First-principles data

MoP (P-6m2, hexagonal), freestanding 2.39-nm-thick (0001)-oriented thin film, 15 atomic layers, both faces Mo-terminated, 300 K, current along [1-100] / r²SCAN (remark: not checked against measurements) / Sharvin conductance per unit width with E_F shifted by -0.2 eV: 18.0 G₀/nm / Sharvin conductance per unit width with E_F shifted by -0.1 eV: 18.4 G₀/nm / Sharvin conductance per unit width with E_F shifted by +0.1 eV: 16.9 G₀/nm / Sharvin conductance per unit width with E_F shifted by +0.2 eV: 16.4 G₀/nm
a-InGaZnO4, O atom (bonded to 1 In and 2 Ga; 3.03 Å from the defect) at an O vacancy holding one H (charge -1; as H on metal; the missing O was bonded to 3 In and 1 Ga; nearest metals In at 1.6 Å, In at 1.8 Å, In at 2.2 Å, Zn at 3.5 Å and Ga at 3.6 Å) / HSE06 on r2SCAN geometries (remark: such values missed their lab check; a learned potential made the glass; metals trap two of the electrons, and in HSE06 such forms are almost never as stable as charge +1) / oxygen-17 quadrupolar coupling C_Q: 6.29 MHz
reaction CH3CH* + O* → CH2CH* + OH* on the Ru(0001) surface / harmonic transition-state theory on r2SCAN+rVV10//rev-vdW-DF2 (remark: the same calculation in rev-vdW-DF2 missed its lab check on barriers) / log10 of the forward rate constant in site⁻¹ s⁻¹ at 200 °C and unit coverages: -1.7 / log10 of the forward rate constant in site⁻¹ s⁻¹ at 300 °C and unit coverages: 0.8 / log10 of the forward rate constant in site⁻¹ s⁻¹ at 400 °C and unit coverages: 2.6 / log₁₀(k_−1/s⁻¹), reverse step, per site with θ = 1 for each reacting adsorbate, T = 300 °C: 4.4
gaseous AlHEt, name: ethylhydridoaluminium / binary-encounter-Bethe (BEB) theory on Hartree-Fock orbitals with an ωB97M-V threshold (remark: not checked against measurements) / total electron impact ionisation cross-section at 50 eV: 9.62 Å² / total electron impact ionisation cross-section at 70 eV: 9.72 Å² / total electron impact ionisation cross-section at 100 eV: 9.10 Å² / total electron impact ionisation cross-section at 200 eV: 6.84 Å² / total electron impact ionisation cross-section at 500 eV: 3.85 Å² / total electron impact ionisation cross-section at 1000 eV: 2.30 Å²
Mo (110), bare, reaction Mo(NtBu)2(NMe2)2 → Mo(NtBu)(NMe2)2* + NtBu* (Mo(NtBu)2(NMe2)2 = bis(tert-butylimido)bis(dimethylamido)molybdenum) at a full inhibitor layer of bis(dimethylamino)dimethylsilane (bound by SiMe2(NMe2)2 → SiC6H17N2* + ½ H2; 2.0 per nm²), less one molecule per cell,, 1.54 nm² cell, gas at 10 Pa / transition-state theory on r2SCAN+rVV10 (remark: not checked against measurements; an unconfirmed saddle; the inhibitors move aside, over an unknown barrier; the product can fall back, so it assumes a further step that takes 1 s; with estimated vibrations) / log₁₀ of the net reaction rate per surface site (s⁻¹) at 150 °C, side reactions ignored: 4.1 / log₁₀ of the net reaction rate per surface site (s⁻¹) at 250 °C, side reactions ignored: 1.7 / log₁₀ of the net reaction rate per surface site (s⁻¹) at 350 °C, side reactions ignored: -1.7
gas-phase dissociative electron attachment e⁻ + InMe(OiPr) → InMe⁻ + OiPr / r2SCAN-D4//ωB97X-D3(BJ) (remark: not checked against measurements) / thermodynamic energy threshold E_thr at 0 K: 1.70 eV
gaseous AlMe2(NMe2)⁻, doublet, anion of: (dimethylamido)dimethylaluminium / ωB97X-D3(BJ) (remark: the ion is at best metastable) / zero-point energy: 4.127 eV
α-cristobalite SiO2(101) surface with 4.9 single silanol groups per nm², surface O atom (bonded to H and Si, and to In of the adsorbate; donating an H bond to O; 0.2 Å below the adsorbate-free surface's top heavy atom) beside intact adsorbed InMe3, coverage 0.61 per nm² / r2SCAN ΔSCF on r2SCAN+rVV10 geometries (remark: its lab check passed, but had no case like this) / E_B(O 1s) (adsorbate-free surface E_vac = 0, calibrated to one experimental line): 538.77 eV / O 1s chemical shift referenced to the substrate's own O 1s line: 0.80 eV / initial-state term of ΔE_B(O 1s) relative to the substrate line: 0.64 eV / final-state relaxation term in BE(O 1s) − BE(substrate O 1s): 0.16 eV
cubic zinc-blende Al0.75Sc0.25N with Hf substituted on 12.5% of the cation sites and 4.17% of the cation sites left vacant for charge compensation, stress-free, one quasi-random Al28Sc12Hf6N48 cell / r²SCAN (remark: not checked against measurements) / cell length a: 4.585 Å
SiH2Cl2(a) → SiH2Cl(a) + Cl(a) on the Si-terminated (111) face of NiSi2 / harmonic transition-state theory on RPBE//rev-vdW-DF2 / log₁₀(k_−1/s⁻¹), reverse step, per site with θ = 1 for each reacting adsorbate, T = 300 °C: -1.4 / log10 of the reaction probability per incident gas molecule at 300 °C: -12.8
amorphous In-Ga oxide (In:Ga = 1:5), In atom (neighbours O at 2.07, 2.08, 2.13, 2.15 and 2.15 Å; nearest metal Ga at 2.93 Å; 3.0 Å from the defect) at an O vacancy (charge +2; the missing O was bonded to 2 In and 2 Ga; nearest metals Ga at 2.0 Å, In at 2.4 Å, In at 3.0 Å, Ga at 3.1 Å and In at 3.3 Å) / LAK ΔSCF on r2SCAN geometries (remark: not checked against measurements; a learned potential made the glass; includes a lasting rearrangement of the glass; without the cell's charged background, about 0.2 eV higher per unit of positive charge) / indium 3d core-level binding energy minus its mean value in the film without defects: 0.38 eV
OH⁻-mediated Si–N bond scission in the SiCN model cluster Si(NH2)3-N(CH3)2 in water, 3 further explicit waters, etchant at 1 mol/L, associative path / PBE0-D3(BJ)/SMD//B3LYP-D4 (remark: this method missed its lab check) / complexation free energy at 25 °C (reactant complex minus separated reactants): 30.7 kJ mol⁻¹ / relative Gibbs energy of TS1 (Si-O bond forming and H transfer, 25 °C, separated reactants taken as zero): 69.9 kJ mol⁻¹ / Gibbs free energy of the first intermediate (adduct) relative to the separated reactants at 25 °C: 49.8 kJ mol⁻¹ / ΔG of the second intermediate vs. separated reactants (adduct, 25 °C): 20.2 kJ mol⁻¹ / ΔG(TS3, Si–N cleavage) vs. separated reactants at 25 °C: 24.3 kJ mol⁻¹ / ΔG of the product complex vs. separated reactants (25 °C): -42.9 kJ mol⁻¹